DFT results

aqueous [Zn(C2H8N2)(OH)(H2O)2]⁺, distorted trigonal bipyramidal, singlet, ligand bound by 2 amine N; ligand, in any protonation state: ethylenediamine
functional: B3LYP-D4/C-PCM with no outer waters
O–H bond length of the H with the most positive partial charge: 0.971 Å
ZPE: 459.0 kJ mol⁻¹
CN(Zn): 5

GeO2/Ge(001) (model 2), Ge atom (bonded to 1 O at 1.78 Å and 3 Ge at 2.43 to 2.44 Å; 2.4 Å from the defect's centre; 0.8 Å into the Ge from the interface) at a Ge dangling bond (backed by two O and one Ge) (charge +1; 0.2 Å into the amorphous GeO2 from the interface) in a stack
functional: HSE06 ΔSCF
remark: atoms' shifts narrowly missed their lab check; one small model of the interface
ΔBE(Ge 2p) vs. the interior mean of defect-free Ge: 1.12 eV